First-principles data

crystal & space group & system & functional & result \\
\hline
YScN2 & No. 123 & - & LDA & stiffness matrix element C44 146.8 GPa \\
MgCdS2 & P4/mmm & - & PET-MAD-S 1.6 (machine-learned potential) & average volume per atom 19 Å3/atom \\
MoReTe4 & - & sheet & r2SCAN & work function φ 4.5 eV \\
VMoSSe3 & No. 156 & - & PBE+D3(BJ) & mean density of states in a window of roughly ±0.2 eV centred on EF 0.232 states/eV per atom; near-EF spin polarization -23.58 %; largest on-site spin moment 0.833 Bohr magnetons \\